DFT results

AlPd2Ca2 (C2/c) was studied in DFT (r2SCAN), where its magnetization M equals 0.00 μB per atom.
Within DFT (r2SCAN), Nd2S3 (Pnma) is found to have a heat of formation of -2.39 eV atom⁻¹. Measurements on Nd2S3 (Pnma) find a formation enthalpy of -1191 kJ/mol (orthorhombic, 298 K).
InHgCuTe3 (C2221) was studied in HSE06+D3, where its heat of formation equals -0.28 eV atom⁻¹.
chalcopyrite SnMgAs2 (I-42d) was studied in PBEsol, with the gap widened to HSE06's, where its ε∞ (scissor-corrected to the HSE06 gap) equals 9.6 and its static dielectric constant with the band gap corrected to the HSE06 value equals 12.1.
Within r2SCAN+rVV10, CdCu2GeTe2S2 (C2) is found to have a r2SCAN phonon thermal conductivity in the a direction at 300 K from Boltzmann transport theory of 3.95 W/m-K, a κph(300 K) parallel to b from the Peierls–Boltzmann equation at the r²SCAN level of 4.15 W/m-K, a r2SCAN BTE lattice thermal conductivity along c at 300 K of 4.16 W/m-K, a r2SCAN BTE mean free path Λ50 at 50% thermal conductivity accumulation at 300 K of 135.1 nm, a directionally averaged lattice thermal conductivity κl at 300 K for a monoisotopic composition (Peierls–Boltzmann equation, r2SCAN) of 4.04 W/m-K and a fractional four-phonon contribution to the inverse lifetime of heat-carrying phonons at 300 K from Boltzmann transport theory at the r2SCAN level of 13.4 %.
Within DFT (r2SCAN), rock-salt YN is found to have a r2SCAN phonon thermal conductivity in the a direction at 300 K from Boltzmann transport theory of 21.22 W/m-K, a κph(300 K) parallel to b from the Peierls–Boltzmann equation at the r²SCAN level of 21.22 W/m-K, a r2SCAN BTE lattice thermal conductivity along c at 300 K of 21.22 W/m-K, a r2SCAN BTE mean free path Λ50 at 50% thermal conductivity accumulation at 300 K of 36.2 nm, a directionally averaged lattice thermal conductivity κl at 300 K for a monoisotopic composition (Peierls–Boltzmann equation, r2SCAN) of 21.23 W/m-K and a fractional four-phonon contribution to the inverse lifetime of heat-carrying phonons at 300 K from Boltzmann transport theory at the r2SCAN level of 7.7 %.
ScSbS3 (P21/m) was studied in DD-RSH-CAM with spin-orbit coupling, where its computed lowest direct band-to-band transition energy minus band gap in DD-RSH-CAM equals 0.43 eV.
the Al2Bi4S9(01-14) surface (P-3c1) was studied in r2SCAN+rVV10, where its surface energy equals 0.45 J/m2.